First-principles data

Compound; Symmetry; Method; Result
BaIrGe; P2₁3; r2SCAN; "Fermi-level DOS projected onto Ba 5d orbitals (per eV per Ba atom) 0.49; Fermi-level DOS projected onto Ir 5d orbitals (per eV per Ir atom) 0.67; Fermi-level DOS projected onto Ge 4s orbitals (per eV per Ge atom) 0.050; Fermi-level DOS projected onto Ge 4p orbitals (per eV per Ge atom) 0.67"
TiVIn₂; P4/mmm; r2SCAN; "Fermi-level DOS projected onto Ti 3d orbitals (per eV per Ti atom) 1.00; Fermi-level DOS projected onto V 3d orbitals (per eV per V atom) 0.94; Fermi-level DOS projected onto In 5s orbitals (per eV per In atom) 0.012; Fermi-level DOS projected onto In 5p orbitals (per eV per In atom) 0.17"
ScRuSb; Pnma; r2SCAN; "Fermi-level DOS projected onto Sc 3d orbitals (per eV per Sc atom) 0.22; Fermi-level DOS projected onto Ru 4d orbitals (per eV per Ru atom) 0.26; Fermi-level DOS projected onto Sb 5s orbitals (per eV per Sb atom) 0.005; Fermi-level DOS projected onto Sb 5p orbitals (per eV per Sb atom) 0.093"
La₂RuAuN; P4/mmm; r2SCAN; "Fermi-level DOS projected onto La 5d orbitals (per eV per La atom) 0.45; Fermi-level DOS projected onto La 4f orbitals (per eV per La atom) 0.072; Fermi-level DOS projected onto Ru 4d orbitals (per eV per Ru atom) 0.42; Fermi-level DOS projected onto Au 5d orbitals (per eV per Au atom) 0.053; Fermi-level DOS projected onto N 2p orbitals (per eV per N atom) 0.079"
Pt₂NbAl; P4/mmm; r2SCAN; "Fermi-level DOS projected onto Pt 5d orbitals (per eV per Pt atom) 0.45; Fermi-level DOS projected onto Nb 4d orbitals (per eV per Nb atom) 1.05; Fermi-level DOS projected onto Al 3p orbitals (per eV per Al atom) 0.22"
Ca₃YIn₂; Pmc2₁; r2SCAN; "Fermi-level DOS projected onto Ca 3d orbitals (per eV per Ca atom) 0.49; Fermi-level DOS projected onto Y 4d orbitals (per eV per Y atom) 1.03; Fermi-level DOS projected onto In 5s orbitals (per eV per In atom) 0.014; Fermi-level DOS projected onto In 5p orbitals (per eV per In atom) 0.84"
Pd₅CuAu₆; Immm; r2SCAN; "Fermi-level DOS projected onto Pd 4d orbitals (per eV per Pd atom) 0.58; Fermi-level DOS projected onto Cu 3d orbitals (per eV per Cu atom) 0.10; Fermi-level DOS projected onto Au 5d orbitals (per eV per Au atom) 0.13"
Ge₃SbTe₆; P2₁/m; r2SCAN+rVV10; "Fermi-level DOS projected onto Ge 4s orbitals (per eV per Ge atom) 0.12; Fermi-level DOS projected onto Ge 4p orbitals (per eV per Ge atom) 0.069; Fermi-level DOS projected onto Sb 5s orbitals (per eV per Sb atom) 0.011; Fermi-level DOS projected onto Sb 5p orbitals (per eV per Sb atom) 0.081; Fermi-level DOS projected onto Te 5s orbitals (per eV per Te atom) 0.009; Fermi-level DOS projected onto Te 5p orbitals (per eV per Te atom) 0.27"